DFT results

Task: estimate the DFT (r2SCAN) result for BaO₆RhSrTa in F-43m.
Answer: shear modulus μ 101 GPa and Young's modulus 256 GPa

When SiC (phase not stated) is measured, the density is 3.21 g/cm³ (300 K) and the cohesive energy is 6.34 eV per atom (bulk 3D crystal).
Task: estimate the DFT (r2SCAN) result for carborundum (SiC) in P6₃/mmc.
Answer: crystallographic density Dx 3.16 g cm⁻³ and cohesive energy per atom 6.29 eV atom⁻¹